lanthanum scandate (space group P2/m) by PBEsol => minimum distance from Sc to any other atom 2.006 Å